Calculated properties

RPBE//r2SCAN+rVV10 predicts that the reaction In-O-H* + Zr(NMe2)4 → In-O-Zr(NMe2)3* + HNMe2 (next cycle's ligand exchange; following O-H* + InMe3 → O-InMe2* + CH4 and then O-InMe2* + H2O → O-InMe(OH)* + CH4 and then O-InMe(OH)* + H2O → O-In(OH)2* + CH4; the grafted In is bonded to one O and one OH of the surface) on α-cristobalite SiO2(101) surface with 4.9 single silanol groups/nm² (1.63 nm² supercell) (remark: r2SCAN+rVV10 missed its lab check on barriers; a barrierless path may exist; a lower path may exist; the starting surface has a lower form) has an activation barrier (from the adsorbed state) of 0.17 eV, a transition-state energy (relative to the separated reactants) of -0.15 eV, a reverse barrier (from the adsorbed products) of 1.07 eV and an overall barrier (largest rise from any state to a later one, desorption included) of 0.28 eV.